## Co-doped Σ5 (001) twist grain boundary of fcc Ir, solute in place of Ir, solute density per area 2.71 nm⁻²
r2SCAN meta-GGA results
remark: the functionals differ on the solute's moment
magnetic moment of the Co solute: 1.86 μB